(110) Sc₂ZnGa surface (Fm3̄m), 7.0 Å slab / PET-OMAD-S (machine-learned potential) / specific surface energy: 1.36 J m⁻²
(112̄0) Ti₃TaIn₂ surface (P3̄m1), 9.3 Å slab / HSE06 / computed band-gap energy: 0.00 eV
Ni₅Cu₃In₄ (P2/m), neutral Cu-site vacancy (V_Cu) (next to 2 Cu, 4 In and 6 Ni), relative to the pure elements, supercell of 24 atoms / PET-OMat-S (machine-learned potential) / formation enthalpy: 0.72 eV
BaSrPBr (R3m), (11-20) surface, 4.5 Å film / HSE06 / specific surface energy: 0.52 J m⁻²